Calculated properties

CaGaAlSe₂S₂ (space group P2₁) by DFT-HSE06 → volume 24.6 Å³ per atom
ordered In₀.₂₅Al₀.₇₅P₀.₅As₀.₅ (space group P4̄m2), +2% uniaxial strain along [110] by DFT (LDA) → energy relative to the unstrained cell 2.102 meV/atom, uniaxial stress, positive in tension 1.555 GPa
K₂ScH₅ (space group P4/mmm) by vdW-DF3-opt1 → elastic Debye temperature 324.6 K
La₂AsTe (space group P4/mmm), on the lattice of La2AsSe by DFT-PBEsol → lowest optical phonon at the zone centre (negative if imaginary) 62.58 cm⁻¹
Mo₅Pt (space group Cmmm), on the lattice of V5Pt by BEEF-vdW → density of states within about 0.2 eV of the Fermi level 0.973 states/eV per atom
NaZrRhSn (space group F4̄3m) by HISS → highest zone-centre vibration of the computed cell 304.1 cm⁻¹
Hf₂SiPTe₂ (space group P4̄m2) by SCAN (remark: doubtful: it includes the strain energy of another functional's geometry) → formation energy -0.84 eV per atom
Lu₄Te₃SeS₃ (space group C2) by DD-r2SCANH → calculated band gap 2.24 eV